hydroxylated α-cristobalite SiO2(101) (single silanols, 4.9 OH/nm²), reaction O-H* + GeCl4 + pyridine → O-GeCl3* + pyridine·HCl (first ligand exchange), 1.63 nm² cell by transition-state theory on HSE06-D3(BJ)//r2SCAN+rVV10 with a ωB97M-V cluster correction (remark: r2SCAN+rVV10 missed its lab check on barriers; the products lie above the transition state) => log10 of the rate constant of crossing the barrier in s⁻¹ (from the adsorbed state, 100 °C) 5.4, log10 of the rate constant of crossing the barrier in s⁻¹ (from the adsorbed state, 200 °C) 6.7, log10 of the rate constant of crossing the barrier in s⁻¹ (from the adsorbed state, 300 °C) 7.5, log10 of the rate constant of crossing the barrier in s⁻¹ (from the adsorbed state, 400 °C) 8.1
otherwise clean Si(001)-2×1, reaction Ge2H5* → GeH2* + GeH3* (decomposition of an adsorbed fragment; the group's GeH3 moves to a surface Si atom that is bonded to its site, and its Ge atom bonds to a surface Si atom that is bonded to its site) at neighbouring atoms of two dimers in one row (Si-Ge2H5 and Si-H), 2.36 nm² cell by transition-state theory on r2SCAN+rVV10 (remark: this method missed its lab check on barriers; a state with two lone dangling bonds may have a lower, spin-polarized form; other bonds change too; the reference surface relaxed to a lower form) => log10 of the rate constant of crossing the barrier in s⁻¹ (400 °C) 7.2, log10 of the rate constant of crossing the barrier in s⁻¹ (600 °C) 8.6, log10 of the rate constant of crossing the barrier in s⁻¹ (800 °C) 9.4, log10 of the rate constant of crossing the barrier in s⁻¹ (1000 °C) 10.0
a-Si3N4 with 4.3 NH2/nm² and 4.3 NH/nm², etch step (*N)2SiF2 + HF(g) → (*N)SiF3 + *NH (HF breaking the Si-N back bond; once the site has reacted with 1 HF), at the Si that starts bonded to F at 1.59, F at 1.61, N at 1.73 and N at 1.75 Å, whose 1.73 Å bond breaks, 1.16 nm² cell by transition-state theory on rev-vdW-DF2//r2SCAN+rVV10 (remark: r2SCAN+rVV10 missed its lab check on barriers; a proton is already shared or passed in the adsorbed state; its edge-sharing tetrahedra may be unusually reactive; one patch of a glass that a learned potential made; one site of one small amorphous model; the surface is metastable, as it has a lower form) => log10 of the rate constant of crossing the barrier in s⁻¹ (from the adsorbed state, 25 °C) -11.1, log10 of the rate constant of crossing the barrier in s⁻¹ (from the adsorbed state, 250 °C) -0.7, log10 of the rate constant of crossing the barrier in s⁻¹ (from the adsorbed state, 600 °C) 4.8
hydroxylated monoclinic-phase HfO2 (-111), OH site density 2.3 per nm² terminal plus 2.3 per nm² bridging, reaction O-H* + O-Zr(C5H5)(NMe2)2* → (O)2Zr(C5H5)(NMe2)* + HNMe2 (later ligand exchange; following O-H* + ZrCp(NMe2)3 → O-Zr(C5H5)(NMe2)2* + HNMe2; the grafted Zr is bonded to two O of the surface), 1.31 nm² cell by transition-state theory on RPBE//r2SCAN+rVV10 (remark: r2SCAN+rVV10 missed its lab check on barriers; a higher saddle may lie on the way) => log10 of the rate constant of crossing the barrier in s⁻¹ (100 °C) 1.7, log10 of the rate constant of crossing the barrier in s⁻¹ (200 °C) 4.2, log10 of the rate constant of crossing the barrier in s⁻¹ (300 °C) 5.8, log10 of the rate constant of crossing the barrier in s⁻¹ (400 °C) 6.9
clean 2×1-reconstructed Si(001) with two top layers of Ge, reaction SiH4(g) → SiH3* + H* (dissociative adsorption) at the two atoms of one dimer (bare Ge and bare Ge), 2.36 nm² cell by transition-state theory on rev-vdW-DF2//r2SCAN+rVV10 (remark: r2SCAN+rVV10 missed its lab check on barriers) => log10 of the rate constant of crossing the barrier in s⁻¹ (from the adsorbed state, 400 °C) 5.9, log10 of the rate constant of crossing the barrier in s⁻¹ (from the adsorbed state, 600 °C) 7.3
Ge(100)-(2×1), with one SH and one H on each dimer, and every SH on the same side of the row, etch step (*Ge)2(*GeH)Ge(SH) + HF(g) + HF(g) → (*Ge)2(*GeH)GeF + HF(g) + H2S(g) (HF replacing SH, with a second HF as the proton's relay), at a site where one Ge atom starts bonded to S at 2.26, Ge at 2.45, Ge at 2.46, Ge at 2.50 Å, 1.28 nm² cell by transition-state theory on ωB97M-V//r2SCAN+rVV10 (remark: r2SCAN+rVV10 missed its lab check on barriers) => log10 of the rate constant of crossing the barrier in s⁻¹ (from the adsorbed state, 25 °C) -6.2, log10 of the rate constant of crossing the barrier in s⁻¹ (from the adsorbed state, 250 °C) 1.6, log10 of the rate constant of crossing the barrier in s⁻¹ (from the adsorbed state, 600 °C) 5.8